rock salt magnesium selenide(110) surface (space group Fm-3m), film thickness 9.7 Å | DFT-PBE | CBM depth below vacuum: 4.05 eV
Sc2SnO5(001) surface (space group Cmcm), film thickness 5.2 Å | DFT (LDA) | CBM depth below vacuum: 2.23 eV
GaAlNAs (space group R3m), (11-20) surface, 3.6 Å film | DFT-PBEsol | CBM depth below vacuum: 3.54 eV
SnPtS2Se2 (space group Pm), sheet, 2 layers | DFT-HSE06 (remark: doubtful) | CBM depth below vacuum: 5.03 eV
ordered Sc0.5Ga0.5N(001) surface (space group Fd-3m), film thickness 6.5 Å | DFT-PBEsol | CBM depth below vacuum: 2.85 eV
wurtzite magnesium telluride(10-10) surface (space group P6_3mc), film thickness 8.0 Å | r²SCAN+D3(BJ) | CBM depth below vacuum: 3.08 eV
magnesium oxide (MgO), film with its surfaces parallel to the (110) planes, ~8 Å thick, outermost Mg replaced by Cd | HSE06@PBE | CBM depth below vacuum: 4.11 eV
ordered PbS0.5Se0.5, free-standing 2D crystal | DFT (LDA) (remark: doubtful) | CBM depth below vacuum: 3.27 eV